DFT results

Crystal, System, Functional, Remark, Result
single Mg atom on freestanding 1H-MoSe2 monolayer with one Se vacancy in the top Se layer, binding site reached from above the sheet, r²SCAN+rVV10, this method missed its lab check, height relative to the layer mid-plane (negative below) 2.03 Å
single Li atom on freestanding monolayer 1H-MoSe2 with an O_Se substitutional defect in the upper face, "relaxed adsorption configuration, approached from below", r²SCAN+rVV10, this method missed its lab check, height relative to the layer mid-plane (negative below) -3.18 Å
single Ni atom on freestanding 1H-NbS2 monolayer with one S vacancy in the top S layer, saddle-point geometry for through-sheet diffusion, rev-vdW-DF2, -, height relative to the layer mid-plane (negative below) -0.32 Å; atoms-in-molecules (AIM) charge on Ni 0.12 e; local magnetic moment on the Ni atom from Hirshfeld partitioning 0.00 μB; total magnetization 0 μB; minimum Ni–S distance 2.06 Å; minimum Ni–Nb distance 2.51 Å
single Rh atom on freestanding 1H-MoTe2 monolayer with one Te vacancy in the top Te layer, "relaxed adsorption configuration, approached from below", r²SCAN+rVV10, this method missed its lab check, height relative to the layer mid-plane (negative below) -2.90 Å